Calculated properties

| formula | case | functional | remark | result |
|---|---|---|---|---|
| amorphous In-Ga-Zn oxide (In:Ga:Zn = 1:2:1) | O atom (bonded to 2 Ga and 1 Zn; 2.65 Å from the defect) at interstitial H (charge -1; as H on metal; nearest metals Ga at 1.5 Å, Zn at 2.3 Å, Ga at 3.1 Å, Ga at 3.2 Å and Ga at 3.2 Å) | HSE06 on r²SCAN geometries | such values missed their lab check; a learned potential made the glass; usually not the lowest form at this charge | ¹⁷O quadrupole coupling constant (C_Q) 5.70 MHz |
| SiH₂ICH₂CH₃ + Zn(C₂H₅)₂ → SiH₂(CH₂CH₃)₂ + Zn(C₂H₅)I (gas-phase ligand exchange) | - | transition-state theory with Eckart tunneling on PBE0-D3(BJ)//ωB97X-D3(BJ) | not checked against measurements | log10 of the high-pressure-limit rate constant (cm³ molecule⁻¹ s⁻¹) at 100 °C -26.4; log10 of the high-pressure-limit rate constant (cm³ molecule⁻¹ s⁻¹) at 200 °C -24.3; log10 of the high-pressure-limit rate constant (cm³ molecule⁻¹ s⁻¹) at 300 °C -22.8; log10 of the high-pressure-limit rate constant (cm³ molecule⁻¹ s⁻¹) at 400 °C -21.8 |
| C-type Dy₂O₃ | Ba replacing Dy (Ba_Dy), on the 8a site with 6 O neighbours at a mean 2.28 Å | r²SCAN with HSE06 band edges + a polaron self-interaction correction | a charge may not be stable; the host's gap may be too narrow; the carriers probably lie mostly on the host's atoms; this method missed its lab check; 4f levels left out | trap level E_t − E_v (-/0) 1.11 eV; trap depth E_c − E_t (-/0) 4.34 eV |
| cubic CdTe | Pb replacing Cd (Pb_Cd), net spin 0 μB at charge +2 and 1 μB at charge +1 | HSE06 | such values missed their lab check | E_rel (q = +2, from the q = +1 geometry) 0.24 eV; Huang–Rhys factor for lattice relaxation after the charge-state change +1 → +2, evaluated in charge state +2 18; effective vibrational energy ħΩ of the charge +2 state along the +2/+1 configuration coordinate 12 meV; E_rel (q = +1, from the q = +2 geometry) 0.29 eV; Huang–Rhys factor for lattice relaxation after the charge-state change +2 → +1, evaluated in charge state +1 22; effective vibrational energy ħΩ of the charge +1 state along the +2/+1 configuration coordinate 13 meV |
| α-cristobalite SiO₂ (101) with silanol number α_OH = 4.9 nm⁻² (single silanols) | O atom (in BrHOSb; bonded to H and Sb; accepting an H bond from O, donating an H bond to O) of the adsorbed product of the step O-SbBr2* + H2O → O-SbBr(OH)* + HBr (earlier: SbBr3 binds at O-H and loses Br as HBr), coverage 0.61 per nm² | r²SCAN on r²SCAN+rVV10 geometries | the product may have lower forms; less sure, as electrons probably drifted into a level that the hole pulls down | Bader atomic charge q(O) in the core-hole final state, hole charge counted -0.79 e; number of electrons gained by the adsorbate on core-hole formation from Bader analysis, which overestimates the charge transfer 0.17 |
| a-GaZnO (Ga:Zn = 1:2) | O atom (of a hydroxyl; neighbours Ga at 2.04 Å (which has 5 O), Zn at 2.08 Å (4 O); H at 0.979 Å; 0.98 Å from the defect) at interstitial H (charge +1; as a hydroxyl; nearest metals Ga at 2.4 Å, Zn at 2.5 Å, Zn at 2.6 Å, Zn at 2.8 Å and Ga at 2.9 Å) | LAK with a full core hole on r²SCAN geometries | such values missed their lab check; a learned potential made the glass; includes a lasting rearrangement of the glass | O K-edge absorption onset shift relative to the same atom without the defect 1.13 eV; O K-edge NEXAFS centroid shift referenced to the same atom without the defect 0.31 eV |
| amorphous multicomponent oxide with In, Ga and Zn cations in a mole ratio of 2:3:1 | O atom (bonded to 1 In and 2 Ga; 3.59 Å from the defect) at interstitial H (charge +1; as a hydroxyl; nearest metals Ga at 2.5 Å, In at 2.6 Å, In at 2.8 Å, In at 2.8 Å and In at 3.1 Å) | r2SCAN | such values missed their lab check; a learned potential made the glass | ¹⁷O quadrupole coupling constant (C_Q) 3.73 MHz; electric field gradient asymmetry parameter 0.84 |
| amino-functionalized (001) facet of monoclinic-phase HfO₂, carrying 3.8 NH₂ bridges and 3.8 OH bridges per nm² | surface Hf atom (bonded to 5 O and N, and to O of the adsorbate; 1.2 Å below the adsorbate-free surface's top heavy atom) beside intact adsorbed EtOH, coverage 0.95 per nm² | r²SCAN+rVV10 | the surface is metastable, as it has a lower form | minimum bond distance r_min(Hf–O) 2.00 angstrom; longest Hf–O bond 2.23 angstrom; Hf–N bond length 2.21 angstrom; hafnium–oxygen bond distance to the adsorbate 2.37 angstrom |
| diamond (C) | pair made of an O substitutional and a S substitutional (O_C–S_C), charge +1, spin 1/2, about Cs symmetry, nucleus: C with 3 C at 1.48 to 1.50 Å, with the most spin | DD-PBE0 on HSE06 geometries | - | isotropic ¹³C hyperfine coupling constant 163 MHz; dipolar ¹³C hyperfine coupling constant T (A∥ = a_iso + 2T) 75.8 MHz; atomic spin population (Voronoi partitioning) 0.645 electrons |
| C-type O₃Y₂ | pair made of Zr replacing Y and an O self-interstitial (Zr_Y–Oᵢ), charge -1, C1 symmetry | PBEsol at r²SCAN's lattice | - | oxygen–zirconium bond distance in the defect center 2.060 angstrom |
| amorphous GeSe2 | one CO molecule | rev-vdW-DF2 on r²SCAN+rVV10 geometries | not checked against measurements; a learned potential made the glass; in some cells a lower path may be missing, or one of the path's saddles is unconfirmed, so the barrier may be too low, or what the saddle joins is unconfirmed, or the top is approximate, as no saddle converged | median permeation barrier over 5 cells (highest point on the lowest-barrier path through the glass, relative to the free gas) 0.55 eV |
| Si-H oxidation at an edge Si(OH)-H site of an H-terminated Si₁₀ cluster model of Si(100), by aqueous H₂O₂/HCl | 3 further explicit waters, etchant at 1 mol/L, its parts already together, multistep oxidation | ωB97M-V/C-PCM//B3LYP-D4 | this method missed its lab check; the change with temperature is unreliable | log10 of the pseudo-first-order Eyring rate constant per bond in s⁻¹ at 80 °C and 1 mol/L preassociated etchant -5.0 |
| perfect crystal of C11b MoSi2 | pulled normal to (112) at 0 K with the lateral lattice held and no shear, in its smallest cell, which allows no slip, tension positive | RPBE | - | σ_n at ε = 0% 0.1 GPa; σ_n at ε = 3% 11.8 GPa; σ_n at ε = 6% 20.5 GPa; σ_n at ε = 9% 26.9 GPa; σ_n at ε = 12% 30.9 GPa; σ_n at ε = 15% 32.5 GPa |
| the gas-phase insertion SiH2I2 + SiHCl → SiH2ClSiHI2 | - | ωB97X-D3(BJ) | - | ΔS‡(298 K, 1 bar) relative to separated reactants on the singlet surface -164.3 J/(mol K); ΔZPVE from the separated reactants to the singlet TS 1.8 kJ/mol |
| Si-terminated PtSi(011) with B at the transition state for inward diffusion | axes b < a < c, 1.3 B atoms/nm², between its most stable site on the surface and that up to 2.37 Å deep | rev-vdW-DF2 | the saddle leads to a state with a displaced host atom | max. host atom displacement 0.97 angstrom; host-lattice strain energy 2.23 eV |
| a single Al adatom on bare anatase TiO2(101) | - | r²SCAN+rVV10 | this method missed its lab check on metal adatoms; the program warned about an electronic state; one such structure, met by chance | ΔE_ads relative to the free atom, after incorporation into or rearrangement of the surface -5.637 eV |